Calculated properties

We ran DFT-r2SCAN on copper barium tin selenide (BaCu2SnSe4) [Ama2] and found that its energy of formation is -0.88 eV per atom.
When Ta3GeN [Cmcm] is calculated with r²SCAN+rVV10, the energy of formation is -0.75 eV per atom.
When hexagonal zirconium monoxide is calculated with DFT-r2SCAN, the energy of formation is -2.90 eV per atom.
We ran DFT (LDA) on Ni2W [Immm] and found that its energy of formation is -0.13 eV per atom.